arsenopyrite-type IrN2, ε_[100] = +1.5%, uniaxial
functional: LDA
ΔE vs. the undeformed cell: 4.778 meV per atom
uniaxial stress (tension positive): 11.32 GPa

Mg1 Pb5 S1 Se5 (No. 10), +1.5% (001) biaxial strain
functional: HSE06
lowest zone-center optical phonon frequency (negative if imaginary): 13.19 1/cm

Cu1 S7 Sn1 Y3 (No. 173), +3% (0001) biaxial strain
functional: r2SCAN
lowest zone-center optical phonon frequency (negative if imaginary): 55.22 1/cm
one-third of the trace of the high-frequency dielectric tensor: 7.033
direction-averaged n(0): 2.652
optical birefringence (extraordinary minus ordinary): -0.016

La3YRh4 (Cm)
functional: r2SCAN
near-Fermi-level density of states (DOS, window half-width ≈ 0.4 eV): 0.446 states/eV per atom
frequency of the highest optical mode at Γ in the computed cell: 142.7 1/cm
energy of mixing ΔE_mix (reference states: LaRh and YRh, both in space group Cmcm): 8.284 meV per atom